Task: estimate the r2SCAN result for MoN₂Ti in #38 (at the lattice parameters of WMoN₂).
Answer: electronic density of states near the Fermi level (within about 0.2 eV) 0.177 states/eV per atom